| Formula | Space group | Theory | Gold electric field gradient (Vzz) [×10²¹ V/m²] | Electric field gradient asymmetry η at the gold nucleus |
|---|---|---|---|---|
| orthorhombic CaAu2Al5 | Immm | r2SCAN | -5.80 | 0.69 |